When GaS [P6₃/mmc, #194] (β-GaS-type structure, in tension along [0001], other stresses relaxed) is calculated with r2SCAN+rVV10 (remark: the structure may change to another form before the highest stress), the volume change at 4.4% tensile strain is 4.0 %, the volume change at 5% tensile strain is 4.6 %, the volume change at 5.6% tensile strain is 5.2 %, the volume change at 6.2% tensile strain is 5.8 %, the volume change at 6.7% tensile strain is 6.3 % and the volume change at 7.5% tensile strain is 7.0 %.